First-principles data

Zr2HgCdP3Cl3 [Cm, monoclinic] was studied in PET-OMAD-S (machine-learned potential) (remark: doubtful: it includes the strain energy of another functional's geometry), where its ΔHf equals -0.7 eV/atom.

Pb2SeTe [R-3m, rhombohedral] was studied in PBEsol, where its ΔHf equals -0.4 eV/atom.

An atomically thin sheet of GeSb2Te4 [R3m, rhombohedral] (1 layer) was studied in PET-MAD-S 1.6 (machine-learned potential) (remark: doubtful: it includes the strain energy of another functional's geometry), where its ΔHf equals -0.1 eV/atom.

Within r2SCAN, 2H-VTe2 [P63/mmc] (remark: doubtful: it includes the strain energy of another functional's geometry) is found to have a ΔHf of -0.4 eV/atom.

the indium aluminum nitride InAl5N6 [R3, rhombohedral] was studied in PET-MAD-S 1.6+D3(BJ) (machine-learned potential), where its ΔHf equals -1.4 eV/atom.

TiSc2SiO7 [Cm, monoclinic] was studied in LDA, where its ΔHf equals -3.6 eV/atom.

Within r2SCAN, the lithium indium telluride LiInTe2 [I4/mcm, tetragonal] (remark: doubtful: it includes the strain energy of another functional's geometry) is found to have a ΔHf of -0.6 eV/atom.

Within rVV10, an atomically thin sheet of aluminum nitride AlN [P-6m2, hexagonal] (1 layer) is found to have a ΔHf of -1.0 eV/atom.